{"formula": "Co4P4S3Se", "sg": "R3", "case": "+2.4% biaxial strain parallel to (10-10), zero out-of-plane strain", "xc": "HSE", "calculated band gap [eV]": 1.82}
{"formula": "CNRb", "sg": "Pmmn", "xc": "revPBE0", "calculated band gap [eV]": 7.87}